When the Al-vacancy pair (AlSi–VC) in zinc-blende SiC (3C polytype, charge 0, spin 1/2, about Cs symmetry, nucleus: Si with 3 C at 1.87 to 1.90 Å, with the most spin) is calculated with r²SCAN on HSE06 geometries, the spin density integrated over the atom's Voronoi cell is 0.350 electrons.